Calculated properties

PBEsol gives CdZn3S3Se (#160) a K_0 of 70 GPa.